orthorhombic AgCa6Pt [Amm2, No. 38], +0.75% uniaxial strain parallel to [010] | HSE | mean density of states in a window of roughly ±0.2 eV centred on E_F 0.603 states/eV per atom | total energy per atom referenced to zero strain 0.132 meV per atom | σ_uniaxial (tensile > 0) 0.172 GPa
monoclinic As3Be2PSi2 [C2, No. 5] | r²SCAN | volumetric mass density 3.734 g/cm3 | average distance from each atom to its closest neighbor 2.232 Å | lattice constant a 11.77 Å | length of lattice vector b 5.283 Å | lattice parameter c 5.276 Å | lattice parameter β (conventional cell) 116.5 degrees